When cristobalite-type BAsO4 in I-4 (temperature: 300) is calculated with Boltzmann equation in PET-MAD, on a structure that the potential relaxed and DFT didn't, the mean lattice thermal conductivity at 300 K by the Boltzmann equation in a learned potential is 41.10 W/(m K), the lattice thermal conductivity in its best direction at 300 K by the Boltzmann equation in a learned potential is 43.52 W/(m K), the lattice thermal conductivity in its worst direction at 300 K by the Boltzmann equation in a learned potential is 36.27 W/(m K), the ratio of the best direction's lattice thermal conductivity to the worst's at 300 K by the Boltzmann equation in a learned potential is 1.20, the mean lattice thermal conductivity with one isotope of each element at 300 K by the Boltzmann equation in a learned potential is 41.22 W/(m K) and the mean width of the phonons, as a share of their frequency, at 300 K by the Boltzmann equation in a learned potential is 0.70 %.